Computed values

compound, case, functional, remark, lower limit of log10 of the uptake-rate ratio Mo(110)/SiOCH at 250 °C, lower limit of log10 of the uptake-rate ratio Mo(110)/SiOCH at 400 °C, lower limit of log10 of the uptake-rate ratio Mo(110)/SiOCH at 550 °C, "upper bound on log10 of the uptake-rate ratio, Mo(110) to SiOCH, at 250 °C", "upper bound on log10 of the uptake-rate ratio, Mo(110) to SiOCH, at 400 °C", "upper bound on log10 of the uptake-rate ratio, Mo(110) to SiOCH, at 550 °C"
pristine Mo(110) against a methylated amorphous SiO2 model of SiOCH bearing 2.8 Si-CH3 and 1.4 OH groups per nm², "initial uptake of MoCl5 after the inhibitor 3-hexyne (100 Pa; a full layer wherever it stays), p_precursor = 10 Pa", transition-state theory on rev-vdW-DF2//r²SCAN+rVV10 (no better than guessing on published processes), "this method missed its lab check on sticking probabilities; first steps on ideal surfaces, not a film's selectivity; one patch of a glass that a learned potential made; the limits are for a further step that takes 1 s or no time; the slab may have a lower form; this approach missed its lab check on selectivity; uptake on Mo(110) is rough", 1.2, -2.0, -4.1, 4.1, 3.5, 3.0